LiCd2 (P6222), (10-13) surface plane / DFT (r2SCAN) / surface energy per unit area 0.6 J m-2
Sr2CaSbO6 (P21/c), (110) surface plane / DFT (r2SCAN) / surface energy per unit area 0.8 J m-2
LiBeP (P63mc), (0001) surface / r2SCAN+rVV10 / surface energy per unit area 0.7 J m-2
YSiF (P4/nmm), (100) surface / DFT (r2SCAN) / surface energy per unit area 0.7 J m-2
Y7ZrW4N16 (R-3m), (10-14) surface plane / DFT (r2SCAN) / surface energy per unit area 1.4 J m-2
ordered Hg0.25Cd0.75 (Pm-3m), (221) surface plane / DFT (r2SCAN) / surface energy per unit area 0.4 J m-2
PtGe4 (Ccce), (010) surface / DFT (r2SCAN) / surface energy per unit area 0.5 J m-2
Zr3SiO8 (I-42m), (001) surface plane / DFT (r2SCAN) / surface energy per unit area 1.4 J m-2
TlBiSe2 (Fd-3m), (100) surface plane / DFT (r2SCAN) / surface energy per unit area 0.2 J m-2
Sc6O5N (C2/m), (131) surface plane / DFT (r2SCAN) / surface energy per unit area 1.2 J m-2
YAu8Sc7S16 (R-3m), (01-12) surface plane / DFT (r2SCAN) / surface energy per unit area 0.5 J m-2
Rh3Ga3Ge4 (Im-3m), (111) surface / DFT (r2SCAN) / surface energy per unit area 1.1 J m-2
ordered Cs2Hg0.5Cd0.5Sn (P42/m), (113) surface plane / r2SCAN+rVV10 / surface energy per unit area 0.4 J m-2
B8 BaO, (10-12) surface plane / DFT (r2SCAN) / surface energy per unit area 0.7 J m-2
ZnWMoN4 (R3m), (11-20) surface plane / DFT (r2SCAN) / surface energy per unit area 3.3 J m-2
ordered Cd0.8Zn0.2O (R3m), (11-23) surface plane / DFT (r2SCAN) / surface energy per unit area 1.0 J m-2
delafossite CuRhO2 (R-3m), (11-20) surface plane / r2SCAN+rVV10 / surface energy per unit area 1.8 J m-2
GeSi15C16 (P-42m), (201) surface / DFT (r2SCAN) / surface energy per unit area 3.2 J m-2
IrAsS (Pca21), (010) surface plane / r2SCAN+rVV10 / surface energy per unit area 1.4 J m-2
Zr3TiN4 (P-3m1), (01-11) surface / DFT (r2SCAN) / surface energy per unit area 2.1 J m-2
PtSi2 (Fm-3m), (210) surface / DFT (r2SCAN) / surface energy per unit area 1.0 J m-2
NaLi2Zr3Se4S2 (Fddd), (130) surface plane / DFT (r2SCAN) / surface energy per unit area 0.4 J m-2
Mg3Pt3Ge4 (Im-3m), (111) surface / DFT (r2SCAN) / surface energy per unit area 1.0 J m-2
ZrGeO4 (I41/a), (001) surface / DFT (r2SCAN) / surface energy per unit area 1.1 J m-2
Zr2V3Al (P63/mmc), (11-22) surface plane / DFT (r2SCAN) / surface energy per unit area 1.9 J m-2
HfTi2Nb4Mo (C2/m), (110) surface plane / DFT (r2SCAN) / surface energy per unit area 2.3 J m-2
CsGaS2-mC16 (C2/c), (110) surface plane / r2SCAN+rVV10 / surface energy per unit area 0.2 J m-2
Ir2Si (Fm-3m), (210) surface plane / DFT (r2SCAN) / surface energy per unit area 2.3 J m-2
TaVIr2Ge2 (I-42d), (110) surface plane / DFT (r2SCAN) / surface energy per unit area 2.5 J m-2
GaAl2As3 (Imm2), (100) surface plane / DFT (r2SCAN) / surface energy per unit area 0.8 J m-2
PbSn2O6 (P321), (30-32) surface / DFT (r2SCAN) / surface energy per unit area 1.3 J m-2
Ca2(O2)F2 (C2/m), (112) surface plane / r2SCAN+rVV10 / surface energy per unit area 0.5 J m-2